At the optB88-vdW level, hexagonal ditungsten trinitride shows a density of states within about 0.4 eV of the Fermi energy of 0.393 states/eV per atom.